Calculated properties

Calculations on rhombohedral B2 Ga2 In1 P5 (space group R3m) with PET-OMAD-S+D3(BJ) (machine-learned potential) (remark: without LO-TO splitting) yield a top optical phonon of 728 cm-1.